Computed values

Task: estimate the PET-OMat-S+D3(BJ) (machine-learned potential) result for P incorporated on the As sublattice in cubic indium arsenide in F-43m (1 out of 16).
Answer: substitution energy -0.01 eV

Q: What does HSE give for the BiHgBaRb (110) surface in F-43m (film 5.9 angstroms in thickness)?
A: The surface energy is 0.21 J/m².

Q: What does HISS+SOC give for Ba incorporated on the Zr sublattice in CdI2-type zirconium ditelluride (1 out of 9)?
A: The density of states within about 0.4 eV of the Fermi level is 0.229 states/eV per atom.

Q: What does mBEEF give for Ag substituting for Cu (7-fold site) in SrCuBi in R3m (1 in 8)?
A: The density of states within about 0.4 eV of the Fermi level is 0.172 states/eV per atom.